Simulation summary

* magnesium oxide, Rh atom occupying a Mg lattice site, charge 0, spin 1/2, about D4h symmetry: PBEsol on HSE06 geometries net spin on all the Mg atoms 0.02 electrons, net spin on all the O atoms 0.26 electrons, net spin on all the Rh atoms 0.72 electrons
* β-silicon nitride [P6<sub>3</sub>/m, hexagonal], pair made of a Mg atom occupying a Si lattice site and an O interstitial, charge -1, spin 1/2, about Cs symmetry: HSE06 net spin on all the Mg atoms 0.01 electrons, net spin on all the N atoms 0.37 electrons, net spin on all the O atoms 0.59 electrons, net spin on all the Si atoms 0.02 electrons